[r²SCAN] CeAg₂Si₂ (space group I4/mmm), (103) slab: WF = 3.9 eV
[r2SCAN+rVV10] KBa2O (space group Cmme), (021) surface: WF = 2.4 eV
[r²SCAN] HfNb₂Mo (space group Immm), (013) slab: WF = 3.7 eV
[r²SCAN] AgAsSe (space group Pnma), (010) surface: WF = 5.2 eV
[r²SCAN] Nb₂Ni₃Ga (space group P6₃/mmc), (101̄1) slab: WF = 4.0 eV
[r²SCAN] TiV₃ (space group P4/nmm), (001) slab: WF = 3.4 eV
[r²SCAN] CaAg₁₀Zn₂ (space group Fmmm), (021) slab: WF = 4.0 eV
[r²SCAN] anti-ThCr2Si2-type Er₂BiO₂, (103) slab: WF = 3.6 eV
[r²SCAN] In2Zr5N3 (space group R-3m), (01-18) surface: WF = 3.3 eV
[r2SCAN+rVV10] Hf₂Zn (space group I4/mmm), (103) slab: WF = 4.5 eV
[GGA-PBEsol] Ti₃N₂ (space group R3̄c), (112̄0) slab: WF = 3.3 eV
[r²SCAN] Ta₄C₃ (space group C2/m), (201) slab: WF = 3.7 eV
[r2SCAN+rVV10] CoPdSb₂ (space group P3̄m1), (011̄2) slab: WF = 4.8 eV
[r²SCAN] AgRuO4 (space group I41/a), (001) surface: WF = 5.9 eV
[r²SCAN] AcHg₂O (space group P4/nmm), (102) slab: WF = 3.1 eV
[r2SCAN+rVV10] D023-ZrGa3 (space group I4/mmm), (116) surface: WF = 4.3 eV
[r²SCAN] YNi₅B₂ (space group Immm), (130) slab, spin polarization neglected: WF = 4.1 eV
[r²SCAN] TiVTc₂ (space group Fm3̄m), (211) slab: WF = 4.0 eV
[r²SCAN] Nb₂BS (space group P6₃/mmc), (0001) slab: WF = 5.1 eV
[r²SCAN] Hf4GaC2 (space group P63/mmc), (10-11) surface: WF = 3.7 eV
[r²SCAN] Pt₃Al (space group Pm3̄m), (211) slab: WF = 5.0 eV
[r²SCAN] Y2Ir3Si (space group R-3m), (20-25) surface: WF = 3.6 eV
[r²SCAN] Mn3Fe (space group P4/mmm), (311) surface: WF = 4.0 eV
[r²SCAN] Ni₅Si (space group Cmmm), (131) slab: WF = 5.0 eV
[r²SCAN] PrPd₄Sb₂ (space group P4₂/mnm), (211) slab: WF = 4.3 eV
[r²SCAN] Nb₂Pd (space group Fmmm), (117) slab: WF = 4.0 eV
[r2SCAN+rVV10] Y₂Ga (space group Pnma), (012) slab: WF = 3.2 eV
[r²SCAN] DyHg₆ (space group P4/mmm), (100) slab: WF = 3.8 eV
[r²SCAN] HfZr₄O (space group C2/c), (711̄) slab: WF = 3.3 eV
[r²SCAN] Hf₂ZrGe₂ (space group P4/mbm), (211) slab: WF = 3.8 eV
[r²SCAN] Sc₆Pd₅ (space group Immm), (001) slab: WF = 3.1 eV
[r2SCAN+rVV10] Y3Se2S (space group Immm), (105) surface: WF = 2.5 eV